ordered Ga0.625Al0.375Se0.875S0.125 (space group P3m1, no. 156) by PBEsol+D3(BJ) (remark: doubtful: it includes the strain energy of another functional's geometry) -> formation energy -0.57 eV/atom
Rb2CuVCl6 (space group P-3m1, no. 164) by GGA-PBEsol -> formation energy -1.46 eV/atom